{"formula": "bare Ru(0001)", "case": "reaction Ru(acac)2(CO)2 → Ru(acac)2(CO)* + CO* (Ru(acac)2(CO)2 = bis(acetylacetonato)dicarbonylruthenium) at a full inhibitor layer of acetylacetone (enol) (bound by Hacac → C5H7O2* + ½ H2; 2.5 per nm²), 1.57 nm² cell, gas at 10 Pa", "xc": "transition-state theory on rev-vdW-DF2//r2SCAN+rVV10", "remark": "not checked against measurements; a higher saddle may lie on the way; from a constrained structure, not a true saddle; other bonds change too; with estimated vibrations", "log10 of the back-reaction rate constant in s⁻¹ at 250 °C": 11.6}
{"formula": "bare Ir(111) surface", "case": "reaction Ru(EtCp)2 → C14H17Ru* + H* (by C-H scission; Ru(EtCp)2 = bis(ethylcyclopentadienyl)ruthenium), surface cell area 1.02 nm², p = 10 Pa", "xc": "transition-state theory on r2SCAN+rVV10", "remark": "this method missed its lab check on sticking probabilities; a higher saddle may lie on the way; crowded by its periodic images; with estimated vibrations", "log10 of the back-reaction rate constant in s⁻¹ at 250 °C": 6.8, "log10 of the reaction probability per impingement at T = 250 °C": 0.0}
{"formula": "hydroxylated m-ZrO2(-111) with 4.5 × 10¹⁴ bridging OH/cm²", "case": "reaction Mo(cht)(CO)3 → Mo(cht)(CO)2* + CO (Mo(cht)(CO)3 = tricarbonyl(cycloheptatriene)molybdenum), surface cell area 1.33 nm², p = 10 Pa", "xc": "transition-state theory on rev-vdW-DF2//r2SCAN+rVV10", "remark": "this method missed its lab check on sticking probabilities; a lower, reacted state exists; the saddle may be that of another motion; with estimated vibrations", "log10 of the back-reaction rate constant in s⁻¹ at 250 °C": 2.5, "log10 of the reaction probability per impingement at T = 250 °C": -17.2}
{"formula": "bare Mo(110) surface", "case": "reaction C3H9Si* → CH3* + C2H6Si* at a full inhibitor layer of chlorotrimethylsilane (bound by SiMe3Cl → SiC3H9* + Cl*; 2.0 per nm²), surface cell area 1.54 nm²", "xc": "transition-state theory on rev-vdW-DF2//r2SCAN+rVV10", "remark": "r2SCAN+rVV10 missed its lab check on layers' densities and losses; the products may lie far above their lowest places; with estimated vibrations", "log10 of the back-reaction rate constant in s⁻¹ at 250 °C": 9.7}
{"formula": "clean c-TaN(100), distorted", "case": "reaction MoO2Cl2 → MoO2Cl* + Cl* at a full inhibitor layer of bis(dimethylamino)dimethylsilane (bound by SiMe2(NMe2)2 → SiC4H12N* + C2H6N*; 1.3 per nm²), less one molecule per cell,, surface cell area 1.54 nm², p = 10 Pa", "xc": "transition-state theory on rev-vdW-DF2//r2SCAN+rVV10", "remark": "not checked against measurements; its electronic state is in doubt; other bonds change too; the ideal slab's distortion is peculiar to this cell; with estimated vibrations", "log10 of the back-reaction rate constant in s⁻¹ at 400 °C": 5.0}
{"formula": "clean TiN(100) surface", "case": "reaction [C2H5S]* + Ru(tmm)(CO)3 → [C2H5S]Ru(tmm)(CO)2* + CO (Ru(tmm)(CO)3 = tricarbonyl(trimethylenemethane)ruthenium) at a full inhibitor layer of diethyl disulfide (bound by Et2S2 → 2 C2H5S*; 2.8 per nm²), surface cell area 1.78 nm², p = 10 Pa", "xc": "transition-state theory on rev-vdW-DF2//r2SCAN+rVV10", "remark": "not checked against measurements; a higher saddle may lie on the way; from a constrained structure, not a true saddle; other bonds change too; with estimated vibrations", "log10 of the back-reaction rate constant in s⁻¹ at 250 °C": 5.6}
{"formula": "non-crystalline RuO2 skin on Ru(0001) carrying 3.8 OH groups per nm² (native oxide of ruthenium, modelled)", "case": "reaction C4H9S* + H2 → BuSH + H* at a full inhibitor layer of butanethiol (bound by BuSH + OH* → C4H9S* + H2O; 3.8 per nm²), surface cell area 1.57 nm², p = 10 Pa", "xc": "transition-state theory on optB88-vdW//r2SCAN+rVV10", "remark": "r2SCAN+rVV10 missed its lab check on layers' densities and losses; a structure isn't fully relaxed; its electronic state is in doubt; one patch of a glass that a learned potential made; other bonds change too", "log10 of the back-reaction rate constant in s⁻¹ at 250 °C": 5.5, "E_a for desorption of the gaseous product (Arrhenius, 250 °C) [eV]": 1.80, "log10 k in s⁻¹ for the product desorption step at 250 °C": 1.8}
{"formula": "amorphous Al2O3 surface bearing 7.2 OH groups per nm²", "case": "reaction O-H* + SiMe3(NMe2) → O-SiMe3* + HNMe2 (SiMe3(NMe2) = (dimethylamino)trimethylsilane), surface cell area 1.11 nm², p = 10 Pa", "xc": "transition-state theory on r2SCAN+rVV10", "remark": "this method missed its lab check on sticking probabilities; one patch of a glass that a learned potential made; the saddle may be that of another motion; the slab has a lower form", "log10 of the back-reaction rate constant in s⁻¹ at 250 °C": -2.8}
{"formula": "GaN(0001) with θ(OH) = 0.75 and θ(H2O) = 0.25 per top-layer Ga atom", "case": "reaction O-H* + Ru(tmm)(CO)3 → O-Ru(CO)3(tmm·H)* (Ru(tmm)(CO)3 = tricarbonyl(trimethylenemethane)ruthenium), surface cell area 1.05 nm², p = 10 Pa", "xc": "transition-state theory on r2SCAN+rVV10", "remark": "this method missed its lab check on sticking probabilities; includes a surface proton's move; other bonds change too; the polar slab has an unscreened field; the slab has a lower form; with estimated vibrations", "log10 of the back-reaction rate constant in s⁻¹ at 250 °C": 5.7}
{"formula": "wurtzite CoO(0001) with 5.7 bridging OH per nm² (a model of native cobalt oxide)", "case": "reaction MoCl5 → MoCl4* + Cl* at a full inhibitor layer of butylphosphonic acid (bound by BuPO3H2 → PC4H10O3* + H*; 2.8 per nm²), less one molecule per cell,, surface cell area 1.40 nm², p = 10 Pa", "xc": "transition-state theory on rev-vdW-DF2//r2SCAN+rVV10", "remark": "not checked against measurements; a surface atom is drawn up, over an unknown barrier; from a constrained structure, not a true saddle; in the adsorbed product the ligand only bridges to the surface; its electronic state is in doubt; this method nearly closes the oxide's gap; with estimated vibrations", "log10 of the back-reaction rate constant in s⁻¹ at 400 °C": 8.5}
{"formula": "amorphous HfO2 surface bearing 6.7 OH groups per nm²", "case": "reaction O-H* + Hf(OiPr)4 → O-Hf(OiPr)3* + iPrOH (Hf(OiPr)4 = tetraisopropoxohafnium) at a full inhibitor layer of bis(dimethylamino)dimethylsilane (bound by SiMe2(NMe2)2 + H* → SiC4H12N* + C2H7N; 1.7 per nm²), less one molecule per cell,, surface cell area 1.19 nm², p = 10 Pa", "xc": "transition-state theory on ωB97M-V//r2SCAN+rVV10", "remark": "not checked against measurements; one patch of a glass that a learned potential made; with estimated vibrations", "log10 of the back-reaction rate constant in s⁻¹ at 250 °C": 6.4, "E_a for desorption of the gaseous product (Arrhenius, 250 °C) [eV]": 0.79, "log10 k in s⁻¹ for the product desorption step at 250 °C": 9.8, "log10 of the reaction probability per impingement at T = 250 °C": 0.0}
{"formula": "bare Co(0001) surface", "case": "reaction C4H7O* + H2O → butanal + OH* at a full inhibitor layer of butanal (bound by butanal → C4H7O* + ½ H2; 6.1 per nm²), surface cell area 1.47 nm², p = 10 Pa", "xc": "transition-state theory on r2SCAN+rVV10", "remark": "this method missed its lab check on layers' densities and losses; a higher saddle may lie on the way", "log10 of the back-reaction rate constant in s⁻¹ at 250 °C": 3.1, "log10 of the reaction probability per impingement at T = 250 °C": -15.6}